First-principles data

Crystal & Space group & Functional & Result \\
\hline
Ag1 Au1 Zr6 & Pm-3 & DFT (r2SCAN) & ε′(633 nm) -15; optical dielectric constant (imaginary part, 633 nm) 24 \\
B6 Fe1 Lu2 & Pbam & DFT (r2SCAN) & second-order elastic constant C$_{11}$ 514 GPa; second-order elastic constant C$_{12}$ 65.1 GPa; second-order elastic constant C$_{13}$ 90.1 GPa; second-order elastic constant C$_{22}$ 534 GPa; second-order elastic constant C$_{23}$ 78.3 GPa; second-order elastic constant C$_{33}$ 404 GPa \\